## low-cristobalite SiO2(101) (single-silanol coverage: 4.9 nm⁻²), band of the bend of OH bonded to Hf and Si (mixed with the bend of OH bonded to Hf; Hf-O stretch of OH bonded to Hf; the lower in wavenumber of 2 such; 2 modes per cell) at the reacting site before the step Hf-O-H* + SiMe3(NMe2) → Hf-O-SiMe3* + HNMe2 (earlier: HfCl4 binds at O-H and loses Cl as HCl, then H2O replaces the grafted group's Cl with OH, releasing HCl (three times)), A_cell = 1.6 nm²
DFT-PBEsol results
remark: not checked against measurements; less sure, as it couples to atoms that were held; rough, from few k-points
integrated IR absorption intensity per cell, summed over both in-plane polarisations: 290 km/mol